Simulation summary

| Crystal | Symmetry | System | Functional | Remark | Substitutional energy [eV] |
|---|---|---|---|---|---|
| Mg6Pd2Zn | P-3m1 | Cd substituting for Mg (next to 3 Mg, 3 Pd and 1 Zn), 1 in 24 | HSE | - | 0.06 |
| Hf4In2BN | P-3m1 | Zn atom occupying an In lattice site, 1 out of 8 | HSE | - | 0.67 |
| CaPdAuAg | I-4m2 | Co atom occupying an Au lattice site, 1 out of 8 | GGA-PBEsol | - | 2.22 |
| Zr6RhSn | Pm-3 | Au atom occupying a Rh lattice site, 1 out of 4 | GGA-PBEsol | - | -0.46 |
| ordered GaTe0.25Se0.75 | Pmn21 | Al atom occupying a Ga lattice site (site 3 of 4), 1 out of 16 | DFT-LDA | doubtful: it includes the strain energy of another functional's geometry | -0.31 |
| rock-salt NbC | Fm-3m | Sc substituting for Nb, 1 in 16 | AM05 | doubtful: it includes the strain energy of another functional's geometry | -0.58 |
| Ta3Mo5C4N4 | Cm | P substituting for C (site 3 of 3), 1 in 8 | GGA-PBEsol | - | 0.95 |
| HfTa2N | P4/nmm | Zr atom occupying a Hf lattice site, 1 out of 8 | r²SCAN | - | -0.17 |